Simulation summary

Sn₂SiGe₃(100) surface (space group I-4m2, tetragonal), 4.2-Å-thick slab passivated with hydrogen; HSE (remark: doubtful: this k-mesh is coarse for a metal); E_vac − E_CBM 3.3 eV
SrZrPdTe₃(010) surface (space group P2₁/m, monoclinic), d_slab = 8.2 Å; GGA-PBEsol; E_vac − E_CBM 3.9 eV
RhAsTe, (001)-oriented film, thickness ~12 Å, Sb replacing the outermost As atoms; GGA-PBEsol; E_vac − E_CBM 4.6 eV
Ba₄SiGe(11-20) surface (space group R-3m, rhombohedral), d_slab = 5.5 Å; HSE; E_vac − E_CBM 2.0 eV
LaSnSbO₆(11-20) surface (space group P312, trigonal), d_slab = 8.0 Å; r²SCAN; E_vac − E_CBM 4.3 eV
MgF2, (110) film, about 10 Å thick; DFT-LDA; E_vac − E_CBM 3.3 eV
Sr₂ZnNAs(100) surface (space group P2₁/m, monoclinic), d_slab = 19.5 Å; r²SCAN; E_vac − E_CBM 1.4 eV
Hg₃ZnS₄, (010)-oriented film, around 8 Å in thickness, indices relative to the ordered structure's axes; HSEsol; E_vac − E_CBM 4.4 eV